First-principles data

At the r²SCAN+U level, cubic Sr2MgFeO6 [Fm-3m] shows a number of electrons in occupied 3d states per Fe atom of 5.6, an occupied Fe 3d band centre relative to EF of -5.42 eV, a number of electrons in occupied 2p states per O atom of 5.1 and an occupied O 2p band centre relative to EF of -2.18 eV.

According to DFT-r2SCAN, cubic LaRh3B [Pm-3m] has a number of electrons in occupied 2p states per B atom of 2.4 and an occupied B 2p band centre relative to EF of -4.11 eV.

At the r²SCAN+rVV10 level, triclinic C8H20F6N4O6PRh2 [P-1] shows a number of electrons in occupied 2p states per F atom of 5.4 and a normalized first moment of the occupied F 2p projected density of states about the VBM of -5.91 eV.

According to r²SCAN+U, triclinic Li4MnFe3(BO3)4 [P1] has a number of electrons in occupied 3d states per Mn atom of 5.2, a normalized first moment of the occupied Mn 3d projected density of states about the VBM of -2.77 eV, a number of electrons in occupied 3d states per Fe atom of 6.2, a normalized first moment of the occupied Fe 3d projected density of states about the VBM of -3.46 eV, a number of electrons in occupied 2p states per B atom of 1.0 and a normalized first moment of the occupied B 2p projected density of states about the VBM of -6.23 eV.

According to r²SCAN+rVV10, orthorhombic Na3Ba2SrBiSb2 [Amm2] has a number of electrons in occupied 5s states per Sb atom of 1.8, a normalized first moment of the occupied Sb 5s projected density of states about the VBM of -7.89 eV, a number of electrons in occupied 5p states per Sb atom of 4.9 and a normalized first moment of the occupied Sb 5p projected density of states about the VBM of -1.03 eV.

At the r²SCAN+U level, monoclinic CrP3O9 [Cc] shows a number of electrons in occupied 3d states per Cr atom of 4.0, a normalized first moment of the occupied Cr 3d projected density of states about the VBM of -2.19 eV, a number of electrons in occupied 3p states per P atom of 1.0, a normalized first moment of the occupied P 3p projected density of states about the VBM of -6.42 eV, a number of electrons in occupied 2p states per O atom of 4.9 and a normalized first moment of the occupied O 2p projected density of states about the VBM of -3.82 eV.

According to DFT-r2SCAN, triclinic Li2SbPO2F6 [P1] has a number of electrons in occupied 2p states per O atom of 5.0, a normalized first moment of the occupied O 2p projected density of states about the VBM of -2.73 eV, a number of electrons in occupied 2p states per F atom of 5.6 and a normalized first moment of the occupied F 2p projected density of states about the VBM of -3.99 eV.

According to DFT-r2SCAN, hexagonal Hf2CoAs2 [P63/mmc] has a number of electrons in occupied 5d states per Hf atom of 3.2, an occupied Hf 5d band centre relative to EF of -3.32 eV, a number of electrons in occupied 3d states per Co atom of 7.9, an occupied Co 3d band centre relative to EF of -2.17 eV, a number of electrons in occupied 4s states per As atom of 1.5 and an occupied As 4s band centre relative to EF of -12.49 eV.